Within MACE-MPA-0 (machine-learned potential), Al5BN3P3 in Cm is found to have a lowest optical phonon frequency at Γ (imaginary shown as negative) of -395.1 cm^-1. rutile MoO2 in P4_2/mnm, tetragonal was studied in DFT-LDA, where its total magnetic moment per atom equals 0.50 Bohr magnetons per atom.